CaNiO2 (P4/mmm, #123) by WC → E_form -1.90 eV/atom